Relaxed structures from a DFT study of Ba on In's site in InAl7N8 (Cm)

They can include metastable forms and reference structures, such as a clean host or a free molecule. Learned potentials proposed many of the starting structures, and made any amorphous part.

A periodic cell (Al28BaIn3N32, net moment 1 μB), relaxed in HSE06 with forces of up to 0.27 eV/Å left:
64
Lattice="-5.0701 6.3149 5.4776 5.0701 6.3149 -5.4776 -5.1002 6.3149 -5.4806" pbc="T T T"
Al -0.053 11.014 -8.188
N -0.745 9.445 -7.404
Al -2.626 9.465 -7.278
Al -2.507 12.63 -7.287
N -0.592 12.63 -7.29
Al -2.626 15.794 -7.278
N -2.591 6.315 -5.462
In 0.027 9.46 -5.498
N 2.108 9.487 -5.466
In -5.075 12.63 -5.483
N -2.977 12.63 -5.455
Al -0.038 12.629 -5.461
Al -0.181 6.315 -5.407
N 1.922 6.315 -5.448
Al -5.144 9.481 -5.392
N -3.178 9.45 -5.432
Al -5.144 15.778 -5.392
N -3.178 15.809 -5.432
Al -2.472 7.906 -4.487
Al 2.519 7.906 -4.489
N -5.763 10.975 -4.468
Al -2.559 11.039 -4.531
N -0.678 11.147 -4.512
Al -2.559 14.22 -4.531
N -5.763 14.285 -4.468
N -0.603 7.841 -4.4
N -5.821 8.107 -4.38
N -5.821 17.152 -4.38
Al -0.011 10.993 -2.807
N -3.189 4.72 -2.704
Al 0.002 4.75 -2.672
N 1.896 4.751 -2.662
Al -5.124 7.931 -2.71
N -3.189 7.909 -2.704
Al 0.002 7.879 -2.672
N 1.896 7.879 -2.662
Al -5.103 11.013 -2.74
N -3.207 10.998 -2.728
Al -5.103 14.246 -2.74
N -3.207 14.262 -2.729
N -0.899 12.63 -2.336
N -0.726 6.315 -1.939
N -5.816 9.499 -1.926
N -5.578 12.63 -1.859
Al -2.783 12.63 -1.852
N -0.581 3.134 -1.788
Al -2.505 3.164 -1.815
Al -2.619 6.315 -1.818
Al -2.505 9.465 -1.815
N -0.581 9.495 -1.788
Al -7.475 12.63 -1.845
N -3.164 6.315 0.036
In -5.043 9.485 -0.021
N -2.962 9.457 0.011
Al -2.532 4.743 0.954
N -5.749 7.797 0.966
Al -2.532 7.886 0.954
Al -7.542 11.038 0.991
Al -2.551 11.038 0.989
N -5.673 11.103 1.078
Al -5.081 7.951 2.67
N -3.179 4.772 2.78
N -3.179 7.858 2.78
Ba -4.98 6.315 5.269

A periodic cell (Al28BaIn3N32, charge +2, net moment 1 μB), relaxed in HSE06 with forces of up to 0.23 eV/Å left:
64
Lattice="-5.0701 6.3149 5.4776 5.0701 6.3149 -5.4776 -5.1002 6.3149 -5.4806" pbc="T T T"
Al 0.074 11.005 -8.185
N -0.687 9.451 -7.443
Al -2.55 9.412 -7.314
Al -2.496 12.636 -7.293
N -0.545 12.61 -7.269
Al -2.594 15.811 -7.292
Al -4.862 9.878 -5.727
N -2.69 6.414 -5.468
In 0.001 9.62 -5.536
N -2.937 12.636 -5.46
N -3.091 15.835 -5.462
N 2.137 9.394 -5.425
N -3.078 9.464 -5.439
In -5.038 12.703 -5.423
Al -5.02 15.861 -5.416
Ba -5.338 6.974 -5.122
N 2.329 6.242 -4.895
Al -2.487 14.261 -4.579
Al -2.377 7.945 -4.459
N -5.709 10.891 -4.515
Al -2.475 11.086 -4.517
N -5.73 14.371 -4.493
N -0.436 7.886 -4.382
Al 1.68 7.87 -4.431
N -0.625 11.2 -4.411
N -5.557 17.288 -4.422
Al 0.045 4.808 -2.775
Al -5.067 11.025 -2.763
N -3.164 10.998 -2.775
Al -5.064 14.225 -2.765
N -3.154 14.275 -2.812
N -3.112 4.711 -2.661
N -3.085 7.91 -2.675
N 1.953 4.704 -2.626
N 1.854 7.907 -2.572
Al 0.007 11.126 -2.639
Al -0.046 7.931 -2.529
Al -4.872 7.899 -2.249
Al -2.593 12.643 -2.052
N -5.749 9.448 -1.99
N -5.737 12.619 -1.999
N -0.54 3.173 -1.852
N -0.66 6.303 -1.901
Al -7.624 12.638 -1.883
N -0.728 12.683 -1.935
Al -2.473 3.124 -1.81
Al -2.52 6.259 -1.776
Al -2.436 9.547 -1.78
N -0.562 9.54 -1.75
N -3.593 12.81 -0.462
Al -5.55 12.679 -0.102
N -3.11 6.29 0.044
N -2.924 9.482 0.029
In -5.017 9.59 0.036
Al -5.051 6.32 0.105
Al -2.499 7.88 0.947
Al -2.503 4.685 0.968
N -5.678 7.842 0.952
Al -7.625 11.089 0.97
N -5.731 11.207 1.022
Al -2.285 10.858 1.124
Al -5.073 7.869 2.71
N -3.173 7.888 2.738
N -3.155 4.742 2.758

A periodic cell (Al28BaIn3N32, charge +1), relaxed in HSE06 with forces of up to 0.11 eV/Å left:
64
Lattice="-5.0701 6.3149 5.4776 5.0701 6.3149 -5.4776 -5.1002 6.3149 -5.4806" pbc="T T T"
Al -0.009 11 -8.175
N -0.73 9.43 -7.419
Al -2.608 9.442 -7.284
Al -2.489 12.6 -7.292
N -0.574 12.6 -7.294
Al -2.608 15.758 -7.284
In 0.043 9.406 -5.513
In -5.061 12.6 -5.479
N -2.964 12.6 -5.462
Al -0.016 12.6 -5.47
N -2.814 6.285 -5.386
Al -0.005 6.285 -5.4
N -3.153 9.427 -5.438
N 2.138 9.439 -5.448
Al -5.099 9.453 -5.409
Al -5.099 15.746 -5.409
N -3.153 15.773 -5.437
Al -2.497 7.895 -4.459
Al 2.581 7.869 -4.487
N -5.745 10.93 -4.468
Al -2.54 11.014 -4.538
N -0.656 11.102 -4.543
Al -2.541 14.186 -4.538
N -5.745 14.27 -4.468
N -0.619 7.769 -4.436
N -5.72 8.01 -4.407
N -5.72 17.189 -4.406
Al 0.009 10.948 -2.849
N -3.158 4.681 -2.674
Al 0.012 4.728 -2.693
N 1.917 4.723 -2.688
Al 0.012 7.843 -2.693
N 1.917 7.848 -2.688
Al -5.079 7.885 -2.699
N -3.158 7.89 -2.674
Al -5.102 10.979 -2.734
N -3.201 10.975 -2.732
Al -5.102 14.221 -2.733
N -3.202 14.225 -2.732
N -0.871 12.601 -2.369
N -0.698 6.285 -1.94
N -5.8 9.455 -1.941
Al -2.758 12.6 -1.892
Al -2.484 3.121 -1.805
N -0.558 3.099 -1.805
Al -2.587 6.285 -1.805
Al -2.484 9.449 -1.805
N -0.558 9.472 -1.805
Al -7.491 12.6 -1.831
N -5.599 12.6 -1.797
N -3.141 6.285 0.042
N -2.932 9.446 0.029
In -5.027 9.479 -0.035
N -3.082 12.6 0.012
N -5.726 7.784 0.935
Al -2.514 4.714 0.955
Al -2.514 7.856 0.955
Al -7.567 10.99 1.018
Al -2.49 11.017 0.991
N -5.688 11.116 1.041
Al -5.061 7.938 2.63
N -3.167 4.746 2.788
N -3.167 7.825 2.788
Ba -5.032 6.283 5.094

A periodic cell (Al28BaIn3N32, charge +1), relaxed in HSE06:
64
Lattice="-5.0701 6.3149 5.4776 5.0701 6.3149 -5.4776 -5.1002 6.3149 -5.4806" pbc="T T T"
Al -0.039 10.986 -8.191
N -0.733 9.421 -7.41
Al -2.61 9.443 -7.29
Al -2.495 12.6 -7.299
N -0.579 12.6 -7.299
Al -2.61 15.757 -7.29
In 0.036 9.427 -5.506
N 2.119 9.452 -5.466
In -5.063 12.6 -5.49
N -2.964 12.6 -5.467
Al -0.026 12.6 -5.467
N -2.619 6.285 -5.437
Al 0.026 6.285 -5.416
N -3.163 9.425 -5.44
Al -5.129 9.463 -5.404
Al -5.129 15.737 -5.404
N -3.163 15.775 -5.44
Al -2.465 7.943 -4.454
Al 2.565 7.891 -4.489
N -5.75 10.948 -4.467
Al -2.544 11.019 -4.536
N -0.663 11.111 -4.516
Al -2.544 14.18 -4.536
N -5.75 14.252 -4.467
N -0.605 7.763 -4.445
N -5.777 8.064 -4.402
N -5.777 17.136 -4.402
Al 0.007 10.958 -2.815
N -3.173 4.685 -2.701
Al 0.009 4.731 -2.689
N 1.905 4.722 -2.685
Al 0.009 7.839 -2.69
N 1.905 7.848 -2.685
Al -5.109 7.899 -2.713
N -3.173 7.885 -2.701
Al -5.091 10.979 -2.74
N -3.195 10.975 -2.733
Al -5.091 14.221 -2.74
N -3.195 14.225 -2.733
N -0.856 12.6 -2.314
N -0.714 6.285 -1.948
N -5.803 9.464 -1.933
Al -7.458 12.6 -1.907
Al -2.742 12.6 -1.874
Al -2.491 3.124 -1.812
N -0.566 3.112 -1.806
Al -2.603 6.285 -1.815
Al -2.492 9.446 -1.812
N -0.566 9.458 -1.806
N -5.577 12.6 -1.814
N -3.153 6.285 0.032
N -2.951 9.432 0.012
In -5.034 9.458 -0.029
N -3.08 12.6 0.019
Al -2.518 4.715 0.943
Al -2.518 7.855 0.943
N -5.733 7.774 0.961
Al -7.535 10.942 1.024
Al -2.505 10.995 0.989
N -5.675 11.122 1.032
Al -5.063 7.927 2.662
N -3.162 4.743 2.781
N -3.162 7.827 2.781
Ba -4.933 6.285 5.255

A periodic cell (Al28BaIn3N32, charge +3, net moment 2 μB), relaxed in DD-RSH-CAM with forces of up to 0.22 eV/Å left:
64
Lattice="-5.0701 6.3149 5.4776 5.0701 6.3149 -5.4776 -5.1002 6.3149 -5.4806" pbc="T T T"
Al 0.059 11.016 -8.193
N -0.695 9.457 -7.465
Al -2.553 9.414 -7.315
Al -2.485 12.63 -7.255
N -0.543 12.617 -7.267
Al -4.854 9.891 -5.724
In -0.01 9.631 -5.562
N -2.641 6.413 -5.462
N -3.111 15.845 -5.453
N 2.133 9.394 -5.436
N -3.069 9.465 -5.44
N -2.943 12.641 -5.442
In -5.046 12.708 -5.423
Al -5.046 15.87 -5.419
Ba -5.288 6.98 -5.147
N 2.246 6.283 -4.937
Al -2.498 14.272 -4.578
Al -2.367 7.959 -4.453
N -5.706 10.895 -4.514
Al -2.475 11.084 -4.525
N -5.734 14.381 -4.49
N -0.365 7.858 -4.419
N -0.627 11.197 -4.418
N -5.612 17.31 -4.431
Al 1.698 7.984 -4.346
Al 0.034 4.807 -2.762
Al -5.066 11.025 -2.766
N -3.159 11.01 -2.777
Al -5.074 14.226 -2.769
N -3.156 14.275 -2.795
N -3.128 4.714 -2.661
N -3.076 7.918 -2.677
Al 0.02 11.11 -2.658
N 1.944 4.718 -2.612
Al -0.05 7.915 -2.526
N 1.873 7.897 -2.545
Al -4.864 7.905 -2.242
Al -2.529 12.653 -2.145
N -5.742 9.452 -1.983
N -5.733 12.62 -1.985
N -0.698 12.678 -1.957
N -0.669 6.303 -1.904
Al -7.62 12.639 -1.902
Al -2.465 3.133 -1.817
N -0.537 3.174 -1.843
Al -2.525 6.262 -1.775
Al -7.653 9.505 -1.793
N -0.561 9.53 -1.764
Al -2.434 9.556 -1.773
N -3.559 12.592 -0.491
Al -5.653 12.633 -0.089
N -3.11 6.294 0.045
N -2.926 9.496 0.036
In -5.021 9.572 0.045
Al -5.051 6.325 0.111
Al -2.498 7.885 0.944
Al -2.495 4.695 0.964
N -5.693 7.835 0.961
Al -7.623 11.072 0.989
N -5.74 11.184 1.04
Al -2.324 10.846 1.166
Al -5.06 7.881 2.703
N -3.167 7.891 2.737
N -3.145 4.734 2.755

A periodic cell (Al28BaIn3N32, charge +2, net moment 1 μB), relaxed in DD-RSH-CAM with forces of up to 0.18 eV/Å left:
64
Lattice="-5.0701 6.3149 5.4776 5.0701 6.3149 -5.4776 -5.1002 6.3149 -5.4806" pbc="T T T"
Al 0.073 11.001 -8.182
N -0.688 9.449 -7.445
Al -2.55 9.415 -7.317
Al -2.499 12.638 -7.291
N -0.546 12.613 -7.269
Al -2.595 15.808 -7.293
Al -4.859 9.883 -5.727
N -2.671 6.41 -5.466
In -0.004 9.62 -5.534
N -2.938 12.64 -5.461
N -3.092 15.836 -5.462
N 2.13 9.398 -5.426
N -3.077 9.468 -5.441
In -5.041 12.703 -5.426
Al -5.024 15.857 -5.415
Ba -5.33 6.966 -5.134
N 2.321 6.243 -4.89
Al -2.488 14.262 -4.577
Al -2.381 7.944 -4.459
N -5.706 10.892 -4.515
Al -2.476 11.092 -4.518
N -5.732 14.371 -4.488
N -0.441 7.885 -4.384
Al 1.673 7.87 -4.436
N -0.628 11.205 -4.416
N -5.566 17.275 -4.415
Al 0.045 4.812 -2.774
Al -5.065 11.023 -2.765
N -3.163 11 -2.777
Al -5.065 14.225 -2.765
N -3.155 14.275 -2.812
N -3.114 4.712 -2.66
N -3.087 7.911 -2.673
N 1.953 4.706 -2.626
N 1.852 7.909 -2.577
Al 0.007 11.122 -2.648
Al -0.046 7.932 -2.536
Al -4.871 7.9 -2.244
Al -2.597 12.644 -2.051
N -5.746 9.449 -1.986
N -5.734 12.617 -1.994
N -0.73 12.68 -1.952
N -0.662 6.307 -1.905
Al -7.617 12.636 -1.882
Al -2.473 3.123 -1.81
N -0.539 3.177 -1.85
Al -2.519 6.26 -1.776
Al -2.436 9.55 -1.777
N -0.563 9.538 -1.753
N -3.585 12.815 -0.458
Al -5.543 12.676 -0.097
N -3.108 6.289 0.044
N -2.923 9.48 0.03
In -5.017 9.586 0.042
Al -5.051 6.324 0.107
Al -2.499 7.88 0.949
Al -2.501 4.683 0.969
N -5.681 7.839 0.956
Al -7.615 11.085 0.973
N -5.73 11.207 1.026
Al -2.292 10.86 1.123
Al -5.071 7.872 2.709
N -3.17 7.886 2.741
N -3.152 4.742 2.759

A periodic cell (Al28BaIn3N32, charge +1, net moment 2 μB), relaxed in DD-RSH-CAM with forces of up to 0.10 eV/Å left:
64
Lattice="-5.0701 6.3149 5.4776 5.0701 6.3149 -5.4776 -5.1002 6.3149 -5.4806" pbc="T T T"
Al 0.018 11.006 -8.097
N -0.724 9.439 -7.434
Al -2.612 9.448 -7.284
Al -2.492 12.614 -7.293
N -0.57 12.612 -7.297
Al -2.597 15.771 -7.306
In 0.037 9.432 -5.499
N 2.124 9.459 -5.481
In -5.058 12.586 -5.488
N -2.956 12.61 -5.464
Al -5.072 15.663 -5.464
Al -0.119 6.294 -5.427
Al -5.111 9.444 -5.407
N -3.145 9.437 -5.444
Al -0.013 12.609 -5.45
N -3.147 15.784 -5.444
Al -2.466 7.874 -4.512
Al 2.557 7.893 -4.504
N -5.742 10.933 -4.476
Al -2.534 11.019 -4.536
N -0.654 11.123 -4.515
Al -2.53 14.184 -4.525
N -5.746 14.268 -4.479
N -0.592 7.801 -4.425
N -5.773 8.041 -4.423
N -5.859 16.986 -4.302
Al 0.022 10.974 -2.821
N -3.157 4.708 -2.723
Al 0.007 4.732 -2.676
N 1.903 4.732 -2.67
Al 0.023 7.846 -2.702
Al -5.091 7.913 -2.733
N -3.164 7.891 -2.715
N 1.919 7.857 -2.687
Al -5.087 10.992 -2.749
N -3.187 10.983 -2.733
Al -5.086 14.217 -2.748
N -3.192 14.235 -2.732
N -0.845 12.615 -2.282
N -5.793 9.467 -1.951
N -0.702 6.299 -1.948
N -5.568 12.61 -1.862
Al -2.757 12.608 -1.87
Al -2.478 3.135 -1.823
N -0.561 3.121 -1.8
Al -2.587 6.308 -1.825
Al -2.494 9.446 -1.828
N -0.56 9.473 -1.8
Al -7.472 12.609 -1.84
Ba 0.037 12.445 -0.124
N -3.14 6.291 0.026
In -5.053 9.434 -0.038
N -2.96 9.433 0.004
N -7.718 12.607 0.001
N -3.118 12.6 0.02
Al -2.508 4.715 0.942
Al -2.521 7.86 0.947
N -5.725 7.764 0.987
Al -7.496 11.03 0.97
Al -2.663 11.003 0.986
N -5.633 11.09 1.054
Al -5.046 7.935 2.687
N -3.157 4.744 2.768
N -3.152 7.846 2.774

A periodic cell (Al28BaIn3N32, charge -1), relaxed in DD-RSH-CAM with forces of up to 0.35 eV/Å left:
64
Lattice="-5.0701 6.3149 5.4776 5.0701 6.3149 -5.4776 -5.1002 6.3149 -5.4806" pbc="T T T"
Al -0.073 10.99 -8.188
N -0.754 9.423 -7.406
Al -2.637 9.45 -7.291
Al -2.514 12.63 -7.295
N -0.599 12.63 -7.306
Al -2.637 15.809 -7.291
In 0.024 9.466 -5.5
N 2.102 9.495 -5.486
In -5.08 12.63 -5.493
N -2.978 12.63 -5.463
Al -0.05 12.63 -5.46
Al -0.225 6.315 -5.425
N 1.906 6.315 -5.449
N -3.183 9.447 -5.437
Al -5.163 9.487 -5.406
Al -5.163 15.772 -5.406
N -3.183 15.813 -5.437
Al -2.447 7.913 -4.499
Al 2.5 7.909 -4.504
N -5.769 10.98 -4.476
Al -2.546 11.046 -4.528
N -0.675 11.14 -4.533
Al -2.546 14.213 -4.528
N -5.769 14.28 -4.476
N -0.591 7.848 -4.398
N -5.861 8.158 -4.362
N -5.861 17.101 -4.362
Al -0.065 11.084 -2.782
N -3.2 4.723 -2.725
Al 0.002 4.741 -2.676
N 1.892 4.748 -2.661
N -3.2 7.906 -2.725
Al 0.002 7.889 -2.676
N 1.892 7.883 -2.661
Al -5.143 7.955 -2.711
Al -5.096 11.027 -2.75
N -3.206 10.997 -2.737
Al -5.096 14.233 -2.75
N -3.206 14.263 -2.737
N -0.858 12.63 -2.195
N -0.731 6.315 -1.954
N -5.824 9.521 -1.929
Al -7.486 12.63 -1.868
N -5.592 12.63 -1.892
Al -2.664 12.63 -1.856
N -0.586 3.137 -1.801
Al -2.505 3.157 -1.828
Al -2.625 6.315 -1.833
Al -2.505 9.472 -1.828
N -0.586 9.492 -1.801
Ba -10 12.63 -0.052
N -3.168 6.315 0.018
N -2.968 9.45 -0.008
In -5.046 9.479 -0.023
N -7.548 12.63 -0.006
Al -2.54 4.741 0.948
N -5.745 7.805 0.945
Al -2.541 7.889 0.948
Al -7.517 11.032 0.978
Al -2.571 11.036 0.973
N -5.661 11.097 1.08
Al -5.135 7.861 2.696
N -3.191 4.772 2.763
N -3.191 7.858 2.763

A periodic cell (Al28BaIn3N32, net moment 1 μB), relaxed in DD-RSH-CAM with forces of up to 0.11 eV/Å left:
64
Lattice="-5.0701 6.3149 5.4776 5.0701 6.3149 -5.4776 -5.1002 6.3149 -5.4806" pbc="T T T"
Al -0.054 11.01 -8.188
N -0.746 9.445 -7.404
Al -2.624 9.466 -7.279
Al -2.506 12.63 -7.286
N -0.592 12.63 -7.288
Al -2.624 15.793 -7.279
N -2.591 6.315 -5.464
In 0.023 9.462 -5.497
N 2.106 9.488 -5.469
In -5.076 12.63 -5.483
N -2.975 12.63 -5.455
Al -0.038 12.63 -5.456
Al -0.186 6.315 -5.406
N 1.924 6.315 -5.448
Al -5.144 9.484 -5.391
N -3.175 9.453 -5.432
Al -5.144 15.775 -5.391
N -3.175 15.806 -5.432
Al -2.465 7.905 -4.49
Al 2.524 7.911 -4.491
N -5.764 10.974 -4.468
Al -2.555 11.042 -4.527
N -0.676 11.148 -4.507
Al -2.555 14.217 -4.527
N -5.764 14.285 -4.469
N -0.6 7.84 -4.399
N -5.82 8.114 -4.378
N -5.82 17.146 -4.378
Al -0.009 10.991 -2.806
N -3.187 4.722 -2.707
Al 0.004 4.753 -2.674
N 1.897 4.751 -2.665
Al -5.124 7.934 -2.71
N -3.188 7.908 -2.707
Al 0.004 7.877 -2.674
N 1.897 7.879 -2.665
Al -5.108 11.012 -2.742
N -3.212 11 -2.728
Al -5.108 14.247 -2.742
N -3.212 14.259 -2.728
N -0.893 12.63 -2.324
N -0.724 6.315 -1.941
N -5.816 9.5 -1.926
N -5.582 12.63 -1.861
Al -2.79 12.63 -1.852
N -0.583 3.136 -1.79
Al -2.507 3.163 -1.816
Al -2.615 6.315 -1.82
Al -2.507 9.466 -1.816
N -0.583 9.494 -1.79
Al -7.478 12.63 -1.842
N -3.162 6.315 0.034
In -5.047 9.483 -0.02
N -2.964 9.456 0.009
Al -2.53 4.741 0.952
N -5.746 7.797 0.97
Al -2.53 7.888 0.952
Al -7.535 11.04 0.988
Al -2.546 11.034 0.987
N -5.67 11.105 1.078
Al -5.079 7.953 2.671
N -3.179 4.769 2.778
N -3.179 7.861 2.778
Ba -5 6.315 5.274

A periodic cell (Al28BaIn3N32, charge +1), relaxed in DD-RSH-CAM:
64
Lattice="-5.0701 6.3149 5.4776 5.0701 6.3149 -5.4776 -5.1002 6.3149 -5.4806" pbc="T T T"
Al -0.033 11.007 -8.213
N -0.73 9.435 -7.429
Al -2.607 9.449 -7.289
Al -2.492 12.6 -7.294
N -0.579 12.6 -7.295
Al -2.607 15.751 -7.289
In 0.033 9.422 -5.514
N 2.128 9.44 -5.454
In -5.071 12.6 -5.484
N -2.97 12.6 -5.464
Al -0.023 12.6 -5.467
N -2.754 6.285 -5.361
Al 0.002 6.285 -5.395
N 1.947 6.285 -5.448
Al -5.122 9.447 -5.403
N -3.156 9.428 -5.437
Al -5.122 15.753 -5.404
N -3.156 15.772 -5.438
Al 2.592 7.865 -4.5
N -5.751 10.933 -4.466
Al -2.545 11.023 -4.534
N -0.663 11.115 -4.517
Al -2.545 14.177 -4.534
N -5.751 14.267 -4.466
N -0.623 7.772 -4.442
Al -2.482 7.935 -4.434
N -5.732 7.995 -4.45
N -5.732 17.205 -4.449
Al -0.01 10.95 -2.828
N -3.17 4.682 -2.678
Al 0.013 4.731 -2.698
N 1.915 4.724 -2.692
Al 0.013 7.839 -2.698
N 1.915 7.846 -2.692
Al -5.104 7.878 -2.736
N -3.171 7.889 -2.679
Al -5.091 10.971 -2.741
N -3.196 10.979 -2.725
Al -5.091 14.229 -2.741
N -3.196 14.22 -2.725
N -0.886 12.6 -2.218
N -5.8 9.45 -1.952
N -0.703 6.285 -1.949
Al -7.447 12.6 -1.892
Al -2.49 3.126 -1.803
N -0.564 3.11 -1.81
Al -2.593 6.285 -1.809
Al -2.491 9.444 -1.803
N -0.564 9.46 -1.81
N -5.589 12.6 -1.805
Al -2.768 12.6 -1.847
N -3.146 6.285 0.04
N -2.942 9.445 0.023
In -5.037 9.463 -0.036
Al -2.518 4.708 0.947
Al -2.518 7.862 0.947
N -5.733 7.77 0.96
Al -7.552 10.949 1.044
Al -2.478 11.02 0.978
N -5.694 11.114 1.036
Al -5.08 7.935 2.65
N -3.172 4.75 2.79
N -3.172 7.821 2.79
Ba -4.815 6.284 5.061

A periodic cell (Al28BaIn3N32, charge +1), relaxed in DD-RSH-CAM:
64
Lattice="-5.0701 6.3149 5.4776 5.0701 6.3149 -5.4776 -5.1002 6.3149 -5.4806" pbc="T T T"
Al -0.041 10.982 -8.189
N -0.733 9.419 -7.412
Al -2.609 9.442 -7.29
Al -2.497 12.6 -7.301
N -0.581 12.6 -7.3
Al -2.609 15.758 -7.29
In 0.032 9.429 -5.503
N 2.117 9.454 -5.466
In -5.066 12.6 -5.491
N -2.964 12.6 -5.47
Al -0.027 12.6 -5.466
N -2.618 6.285 -5.443
Al 0.033 6.285 -5.414
N -3.161 9.424 -5.44
Al -5.132 9.465 -5.402
Al -5.132 15.735 -5.402
N -3.161 15.776 -5.44
Al -2.461 7.944 -4.452
Al 2.567 7.895 -4.49
N -5.751 10.947 -4.465
Al -2.543 11.022 -4.538
N -0.664 11.115 -4.512
Al -2.543 14.178 -4.538
N -5.751 14.253 -4.465
N -0.605 7.759 -4.447
N -5.779 8.071 -4.397
N -5.778 17.129 -4.398
Al 0.007 10.954 -2.816
N -3.172 4.685 -2.702
Al 0.01 4.733 -2.695
N 1.906 4.719 -2.687
Al 0.01 7.837 -2.695
Al -5.111 7.903 -2.711
N -3.172 7.886 -2.702
N 1.906 7.851 -2.687
Al -5.091 10.98 -2.74
N -3.195 10.979 -2.734
Al -5.091 14.22 -2.74
N -3.195 14.221 -2.734
N -0.851 12.6 -2.31
N -0.713 6.285 -1.951
N -5.803 9.466 -1.934
Al -7.458 12.6 -1.913
Al -2.74 12.6 -1.872
Al -2.493 3.122 -1.81
N -0.568 3.115 -1.807
Al -2.601 6.285 -1.818
Al -2.493 9.449 -1.81
N -0.568 9.455 -1.807
N -5.58 12.6 -1.814
N -3.152 6.285 0.03
N -2.953 9.431 0.012
In -5.038 9.456 -0.026
N -3.077 12.6 0.02
Al -2.517 4.714 0.941
Al -2.517 7.856 0.941
N -5.734 7.77 0.965
Al -7.531 10.941 1.025
Al -2.503 10.99 0.987
N -5.675 11.126 1.03
Al -5.063 7.931 2.661
N -3.163 4.742 2.779
N -3.163 7.828 2.779
Ba -4.937 6.285 5.271

A periodic cell (Al28BaIn3N32, charge +1, atomic moments summing to 1.4 μB), relaxed in r2SCAN with forces of up to 0.16 eV/Å left:
64
Lattice="-5.0701 6.3149 5.4776 5.0701 6.3149 -5.4776 -5.1002 6.3149 -5.4806" pbc="T T T"
Al 0.014 11.005 -8.112
N -0.732 9.435 -7.437
Al -2.619 9.445 -7.286
Al -2.494 12.614 -7.295
N -0.572 12.612 -7.305
Al -2.602 15.774 -7.306
In 0.043 9.433 -5.5
N 2.13 9.46 -5.477
In -5.055 12.585 -5.491
N -2.951 12.612 -5.463
Al -0.015 12.61 -5.458
Al -5.077 15.672 -5.458
Al -0.113 6.297 -5.426
Al -5.111 9.442 -5.411
N -3.15 9.435 -5.445
N -3.152 15.788 -5.445
Al -2.468 7.883 -4.506
Al 2.557 7.889 -4.504
N -5.743 10.93 -4.474
Al -2.538 11.017 -4.536
N -0.658 11.126 -4.519
Al -2.534 14.19 -4.526
N -5.75 14.265 -4.475
N -0.593 7.804 -4.426
N -5.771 8.036 -4.426
N -5.859 16.99 -4.308
Al 0.018 10.981 -2.818
N -3.16 4.705 -2.72
Al 0.008 4.731 -2.675
N 1.902 4.732 -2.668
Al -5.089 7.911 -2.734
N -3.165 7.892 -2.714
Al 0.023 7.853 -2.699
N 1.919 7.858 -2.687
Al -5.082 10.992 -2.747
N -3.185 10.983 -2.734
Al -5.082 14.213 -2.747
N -3.191 14.235 -2.732
N -0.843 12.612 -2.276
N -0.706 6.302 -1.953
N -5.799 9.465 -1.955
N -5.569 12.607 -1.857
Al -2.742 12.608 -1.865
Al -2.478 3.133 -1.822
N -0.561 3.119 -1.801
Al -2.589 6.306 -1.824
Al -2.492 9.448 -1.826
N -0.559 9.476 -1.799
Al -7.476 12.611 -1.844
Ba 0.064 12.426 -0.131
N -3.145 6.29 0.025
In -5.051 9.441 -0.039
N -2.959 9.431 0.006
N -7.705 12.61 0.005
N -3.115 12.599 0.024
Al -2.51 4.72 0.944
Al -2.524 7.857 0.948
N -5.728 7.763 0.985
Al -7.5 11.024 0.975
Al -2.651 11.004 0.987
N -5.634 11.094 1.054
Al -5.051 7.924 2.693
N -3.158 4.748 2.768
N -3.155 7.843 2.773
